Simulation summary

Task: estimate the HISS result for a Ni$_{\mathrm{Fe}}$ center (site 4 of 4) in Fe$_{8}$Mo$_{3}$Nb (P3m1) (1 in 24).
Answer: DOS within ~0.4 eV of E$_{F}$ 0.370 states/eV per atom, spin polarisation of the electronic states near the Fermi level 17.86 %, net spin magnetisation per cell 66.89 μB and maximum local spin moment 3.090 μB

Q: What does PBEsol+SOC give for Cl substituting for S (5-fold site) in RbUCuS3 (Cmcm) (1 in 18)?
A: The DOS within ~0.4 eV of E$_{F}$ is 0.862 states/eV per atom, the net spin magnetisation per cell is 10.82 μB, the maximum local spin moment is 1.828 μB and the largest orbital moment magnitude on any atom is 2.595 μB.

Task: estimate the GGA-PBEsol result for a Pd$_{\mathrm{Pt}}$ center (next to 5 Al and 7 Pt) in Al$_{3}$Pt$_{5}$ (Pbam) (1 in 20).
Answer: DOS within ~0.4 eV of E$_{F}$ 0.292 states/eV per atom

Q: What does GGA-PBEsol give for Ag$_{5}$Ca$_{2}$Zn$_{2}$ (P4/mmm)?
A: The DOS within ~0.4 eV of E$_{F}$ is 0.385 states/eV per atom.

Task: estimate the MS0 result for YZr2Cu9 (R-3m).
Answer: DOS within ~0.4 eV of E$_{F}$ 0.652 states/eV per atom

Task: estimate the SCAN result for Hf$_{5}$O$_{6}$Zr (P-6).
Answer: DOS within ~0.4 eV of E$_{F}$ 0.044 states/eV per atom

Task: estimate the GGA-PBEsol result for a neutral Vac$_{\mathrm{Pd}}$ center (site 1 of 3) in Ni$_{2}$PdSe$_{2}$ (C2/m) (40-atom cell).
Answer: DOS within ~0.4 eV of E$_{F}$ 0.804 states/eV per atom

Q: What does DFT-LDA give for an As$_{\mathrm{Mo}}$ center in molybdenum phosphide (P3m1) (1 in 18)?
A: The DOS within ~0.4 eV of E$_{F}$ is 0.426 states/eV per atom.

Task: estimate the SOGGA result for a K$_{\mathrm{Ba}}$ center in BaGa$_{6}$Mg$_{2}$ (Immm) (1 in 4).
Answer: DOS within ~0.4 eV of E$_{F}$ 0.338 states/eV per atom

Q: What does r2SCAN meta-GGA give for a Mo$_{\mathrm{Ta}}$ center in AlCTa$_{2}$ MAX phase (P6$_{3}$/mmc) (1 in 16)?
A: The DOS within ~0.4 eV of E$_{F}$ is 0.316 states/eV per atom.

Task: estimate the r2SCAN+SOC result for Mg$_{6}$SrZn$_{4}$ (P-6m2) (remark: doubtful).
Answer: DOS within ~0.4 eV of E$_{F}$ 0.340 states/eV per atom

Q: What does GGA-PBEsol give for Al$_{2}$CoPd$_{6}$ (Fmmm)?
A: The DOS within ~0.4 eV of E$_{F}$ is 0.761 states/eV per atom, the spin polarisation of the electronic states near the Fermi level is -53.23 % and the maximum local spin moment is 1.736 μB.

Q: What does r2SCAN meta-GGA give for a Sb$_{\mathrm{Mo}}$ center in D019 Ir$_{3}$Mo (1 in 6)?
A: The DOS within ~0.4 eV of E$_{F}$ is 0.573 states/eV per atom.

Task: estimate the r2SCAN+D3(BJ) result for a Sn$_{\mathrm{Ga}}$ center in CaGaRh$_{2}$Si (I4mm) (1 in 5).
Answer: DOS within ~0.4 eV of E$_{F}$ 0.365 states/eV per atom

Task: estimate the SG4 result for AsMoNi (P-62m).
Answer: DOS within ~0.4 eV of E$_{F}$ 0.721 states/eV per atom

Q: What does r2SCAN+D3(BJ)-ATM give for Hf2Zr2S5Te3 (Pm)?
A: The DOS within ~0.4 eV of E$_{F}$ is 0.150 states/eV per atom.

Task: estimate the r2SCAN+rVV10+SOC result for a Zn$_{\mathrm{Al}}$ center (site 2 of 3) in Al$_{6}$Cu$_{6}$Ti (C2/m) (1 in 12).
Answer: DOS within ~0.4 eV of E$_{F}$ 0.320 states/eV per atom

Q: What does r2SCAN+D3(BJ)-ATM give for AgCuIn$_{4}$ (Fmmm)?
A: The DOS within ~0.4 eV of E$_{F}$ is 0.337 states/eV per atom.

Q: What does r2SCAN meta-GGA give for a Ta$_{\mathrm{Nb}}$ center (14-fold site) in MoNb$_{5}$Ti$_{2}$ (I4/mmm) (1 in 20)?
A: The DOS within ~0.4 eV of E$_{F}$ is 1.386 states/eV per atom.

Task: estimate the BEEF-vdW result for a neutral Vac$_{\mathrm{In}}$ center (next to 4 In and 1 Te) in Bi$_{2}$In$_{5}$Te (Fmm2) (32-atom cell).
Answer: DOS within ~0.4 eV of E$_{F}$ 0.432 states/eV per atom

Task: estimate the GGA-PBEsol result for an As$_{\mathrm{Sn}}$ center (site 2 of 2) in Ru$_{4}$ScSn$_{3}$ (I4/mmm) (1 in 12).
Answer: DOS within ~0.4 eV of E$_{F}$ 0.283 states/eV per atom

Task: estimate the HSE06 hybrid DFT result for a Bi$_{\mathrm{Rh}}$ center in CsCl-type InRh (Pm-3m) (1 in 16).
Answer: DOS within ~0.4 eV of E$_{F}$ 0.411 states/eV per atom

Task: estimate the DFT-LDA result for a N$_{\mathrm{C}}$ center (site 3 of 4) in disilicon carbide (Cm) (25% N).
Answer: DOS within ~0.4 eV of E$_{F}$ 0.131 states/eV per atom

Q: What does r2SCAN meta-GGA give for Ti6N2O (P-31m)?
A: The DOS within ~0.4 eV of E$_{F}$ is 0.655 states/eV per atom.